Simulation summary

Cs3RbSe2 [P-4m2] / SevenNet-l3i5 (machine-learned potential) / formation energy -1.08 eV/atom
Cd3Dy [I4/mmm], +2.4% axial strain in the [110] direction / DFT (PBEsol) (remark: doubtful: the cells may differ in a second way, such as a distortion that only some of them made, so their differences needn't come from the stated change) / largest spin moment on one atom 4.551 μB
Zr3S5Te [P3m1] / r²SCAN+D3(BJ) / volume 24.0 Å³/atom
CH6F6N3Sb [R-3m] / r²SCAN+D4 / volume 10.0 Å³/atom
Ba3HfZr2As6 [C2/m] / HSE06 hybrid DFT / calculated band gap 0.00 eV
LiCdI3 [C2/m] / r²SCAN+D3(BJ) (remark: doubtful) / hole mass (harmonic mean over directions) 0.833 m_e
HfZrGe2O8 [P-42m] / HSE06 hybrid DFT / formation energy -2.43 eV/atom
Cs2HgSnS4 [C2] / DFT (PBEsol) / mean electron effective mass 0.37 m_e